DFT results

Fe2PtNi (Cmmm) / SevenNet-0 (machine-learned potential) / Hill-averaged shear modulus GH: 58.23 GPa / VRH Young's modulus: 148.8 GPa / Poisson's ratio (Voigt–Reuss–Hill average): 0.278 / longitudinal sound speed in the polycrystalline material: 3.960 km/s / transverse sound velocity vt of the polycrystalline aggregate: 2.197 km/s / θD from the mean sound velocity: 313.3 K
hexagonal MoZrS4 (P-6m2, hexagonal), (0001)-plane biaxial strain: -2.4% / GFN1-xTB (tight binding) (remark: doubtful: it relaxed to a cell whose proportions differ from the given one's by over 8%) / lowest ω_opt(Γ) (< 0 if imaginary): 23.47 1/cm
orthorhombic BC2N (Pmm2, orthorhombic), biaxially strained by -2.25% in the (100) plane, cell otherwise fixed / SevenNet-0+D3(BJ) (machine-learned potential) / E_strained − E_unstrained: 18.28 meV/atom / mean biaxial stress (tension positive): -23.53 GPa
tetragonal Ni2ThGe2 (I4/mmm, tetragonal), biaxially strained by +1.5% in the (001) plane, cell otherwise fixed / SevenNet-l3i5 (machine-learned potential) (remark: without LO-TO splitting) / highest phonon wavenumber at q = 0 (without LO–TO splitting): 215 1/cm